HfWN$_2$ (hafnium tungsten nitride) [P-6m2], (11-20)-oriented surface, 4.4 Å thick layer by DFT-PBE → work function 3.73 eV
rock-salt PZr, neutral zirconium vacancy defect (VZr), 32 atoms/cell by DFT (LDA) → density of states within about 0.4 eV of the Fermi level 0.448 states/eV per atom
CrVO$_3$ (chromium vanadium oxide) [R3c], cadmium-for-vanadium substitution (Cd$_\text{V}$), sublattice concentration 1/8 by DFT-r2SCAN → lattice constant a 5.010 Å, lattice constant c 13.76 Å, mean distance from the doped site to its 6 nearest neighbours 2.239 Å, change in volume per atom 1.735 %
BiO$_6$SbSr(11-20) surface [P312], 8.2 Å thick layer by HSE06@PBE → calculated smallest direct gap 2.595 eV
HfTiO$_4$ (hafnium titanium oxide) [P2/c], (001)-oriented surface, 5.0 Å thick layer by HSEsol → calculated smallest direct gap 4.458 eV
Sb$_6$Se$_2$Te$_7$ [C2/m], free-standing 2D crystal, 1-layer by r²SCAN+D3(BJ) → ionization energy 5.21 eV
LaPtIn intermetallic [P-62m], (10-10)-oriented surface, 20.2 Å thick layer by DFT-PBE → mean distance to the nearest neighbour 2.936 Å, distance between the film's outermost nuclei 18.52 Å, shortest distance between two atoms 2.806 Å
CoNiIn2 [P4/mmm], Al substituting for Ni, 12.5% Al by DFT (LDA) → lattice constant a 3.070 Å, lattice constant c 6.177 Å, mean distance from the doped site to its 8 nearest neighbours 2.767 Å, change in volume per atom 1.855 %
Na$_4$O$_{12}$SbTa$_3$ [P-1] by SevenNet-0 (machine-learned potential) → volume 12.0 Å³ per atom
Ag$_{10}$NiPdSn$_4$ intermetallic [Fmm2] by DFT-PBEsol → formation energy -0.07 eV per atom
cryolite-type Cl$_6$Na$_3$Sc(010) surface, 3.6 Å thick layer by DFT-PBE → electron affinity 4.44 eV
CeFeSi (cerium iron silicide) [P4/nmm], (100)-oriented surface, 6.0 Å thick layer by DFT-PBEsol → magnetic moment 0.00 μB per atom
rutile-type O$_2$Si(100) surface, 8.5 Å thick layer by DFT-PBE → electron affinity 4.02 eV; vs measured: O2Si (phase not stated): electron affinity 0.9 eV
ilmenite CdO$_3$Ti(10-11) surface, 8.7 Å thick layer by revPBE (remark: doubtful: it includes the strain energy of another functional's geometry) → surface energy 0.89 J/m²
YScAlN3 [P3m1], S substituting for N (next to 3 Al and 3 Sc), 1 in 12 by DFT-PBE → substitution energy 0.87 eV
Rb3Cr2Cl9 [P63/mmc], neutral Cl vacancy (5-fold site), 28-atom cell, from the pure elements by DFT (LDA) (remark: doubtful: it includes the strain energy of another functional's geometry) → formation energy 2.71 eV
YNi2Si2 [I4/mmm], (100) surface, 7.9 Å film by DFT-PBEsol → work function 4.24 eV
FPPb$_2$(11-20) surface [R-3m], 8.3 Å thick layer by DFT (LDA) → ionization energy 4.29 eV
Co$_3$GeSi$_2$Ti$_3$ [P31m], neutral silicon vacancy defect (VSi), 27 atoms/cell by DFT-PBE → density of states within about 0.4 eV of the Fermi level 0.743 states/eV per atom
CCdSeZr(11-20) surface [P3m1], 8.0 Å thick layer by DFT-PBE → calculated band gap 0.87 eV
LiAgF2 [I-42d], (110) surface, 3.7 Å film by DFT-PBE → mean distance to the nearest neighbour 1.932 Å, distance between the film's outermost nuclei 2.060 Å, shortest distance between two atoms 1.883 Å
CSTl$_2$V(11-20) surface [P-6m2], 3.5 Å thick layer by DFT-r2SCAN → electron affinity 3.04 eV
C$_3$NZr$_4$ [R-3m], phosphorus-for-carbon substitution (PC) (site 2 of 2), sublattice concentration 1/12 by DFT-PBEsol → substitution energy 0.39 eV
MgV$_2$O$_6$ (magnesium vanadium oxide) [C2/m], neutral oxygen vacancy defect (Va$_\text{O}$) (3-fold site), 27 atoms/cell by DFT-PBE → largest shift of a host atom 0.278 Å